Task: estimate the r2SCAN+rVV10 result for a substrate-free ZrO2 film with a thickness of 12 cation layers, cut parallel to the (001) plane of the polar Pca21 crystal (polar axis along c, 1×2 supercell, 1 O²⁻ transferred from the negative to the positive surface per 53 Å²) (remark: not checked against measurements).
Answer: surface stress σs parallel to the 5.06 Å side of the cell (+ tensile, − compressive) 0.36 N/m, τ⊥ (surface stress normal to the 5.06 Å cell edge, tension positive) 1.87 N/m and unsigned shear surface stress along the cell's 5.06 Å side 1.41 N/m